First-principles data

formula & theory & remark & adatom–Si bond length (shortest) at the lowest-barrier diffusion transition state [Å] & adatom height at the transition state of the easiest hop, relative to the clean surface's outermost atom [Å] & abs(μ_spin) on the adatom (Hirshfeld, easiest-hop saddle) [μB] \\
\hline
isolated Mn atom on 2×1-reconstructed Si(100) with each dimer atom capped by one Cl & r2SCAN+rVV10 & may depend on the cell and k-mesh & 2.31 & -1.94 & 3.79 \\